When a 2D sheet of ScGaS3 (2L, θ = 180°, S aligned over a deeper S atom) is calculated with PBE+D3(BJ), the a is 3.692 Å, the mean nearest-neighbor separation is 2.340 Å, the vertical height h between the lowest and highest atoms is 14.99 Å and the vertical separation of the two layer centers is 8.957 Å.

When GaN (P63mc) is measured, a = 3.18, c = 5.17 Å and the density is 6.109 g/cm³ (hexagonal, single crystal). When wurtzite GaN is calculated with DFT (PBE), the a is 3.219 Å, the unit cell dimension c is 5.244 Å, the density is 5.909 g/cm³, the mean nearest-neighbor separation is 1.968 Å and the mean separation ⟨d⟩ between gallium and its 4 closest neighbors is 1.970 Å.